Computed values

Formula & Space group & System & Method & Remark & Result \\
\hline
Rh$_3$In & I4/mmm, No. 139 & (100) surface plane, 7.9 Å film & HSE06 hybrid DFT & - & electron work function 4.78 eV \\
VPd & P4/mmm, No. 123 & (110) surface plane, 7.5 Å film & r2SCAN meta-GGA & doubtful & electron work function 4.27 eV \\
LaPtAuSi2 & P4/nmm & (100) surface, 8.6 Å film & r2SCAN meta-GGA & - & electron work function 4.14 eV \\
Ta$_3$V$_7$Ge$_6$ & P-62m, No. 189 & point defect In$_{\mathrm{Ge}}$ (next to 2 Ge, 2 Ta and 7 V), 1 in 12 & r2SCAN+SOC & doubtful: it includes the strain energy of another functional's geometry & ΔE$_{sub}$ 1.88 eV \\
IrCu$_2$Al$_3$ & P4/mmm, No. 123 & point defect V$_{\mathrm{Cu}}^{0}$, 24-atom cell & DFT (PBEsol) & - & density of states within about 0.4 eV of the Fermi energy 0.321 states/eV per atom \\
CoSb$_2$O$_3$Br$_2$ & - & nanosheet & r2SCAN+rVV10 & not the ground state & electron affinity χ 3.92 eV \\
Nb$_3$Se & Pm-3n, No. 223 & - & rSCAN & doubtful: it includes the strain energy of another functional's geometry & formation energy from the elements -0.25 eV/atom \\
FrRb$_4$H$_5$ & Immm, No. 71 & (100) surface plane, 4.2 Å film & HSE06 hybrid DFT & - & E$_{surf}$ 0.20 J m⁻² \\
trirutile MgTa$_2$O$_6$ & - & point defect H$_{\mathrm{O}}$ (site 2 of 2), 1 in 24 & DFT (PBEsol) & doubtful & net μ$_{spin}$ per cell 0.203 μB; largest local spin magnetic moment μ$_{spin}$ 0.018 μB \\
CsLiHgTe$_2$ & I-4m2, No. 119 & point defect Sb$_{\mathrm{Hg}}$, 1 in 5 & r2SCAN meta-GGA & - & lattice parameter along the a axis 4.812 angstrom; c 15.37 angstrom; ⟨d$_{NN}$⟩ (dopant site, 4-fold coordination) 3.011 angstrom; change in cell volume per atom 3.632 % \\
MoAl5 & C2/c & Y substituting for Mo, 1 in 6 & DFT-LDA & - & density of states within about 0.4 eV of the Fermi energy 0.271 states/eV per atom \\
AuSn4Sb & C2/c & (110) surface, 11.4 Å film & r2SCAN meta-GGA & - & electron work function 4.08 eV \\